Simulation summary

HSE06 hybrid DFT predicts that the N-Zr pair (NO–ZrLa) in A-La<sub>2</sub>O<sub>3</sub> has a metastable charge-state transition level (3+/4+) referenced to the VBM of 1.57 eV, a metastable charge-state transition level (3+/4+) under the CBM of 3.74 eV, a metastable charge-state transition level (2+/3+) referenced to the VBM of 2.09 eV, a metastable charge-state transition level (2+/3+) under the CBM of 3.22 eV, a metastable charge-state transition level (+/2+) referenced to the VBM of 2.22 eV and a metastable charge-state transition level (+/2+) under the CBM of 3.08 eV. r²SCAN+rVV10 predicts that the (11-1) surface of NbS4 (C2/c) (ending in 3 S over S) has a calculated E<sub>g</sub>,surf of 1.09 eV.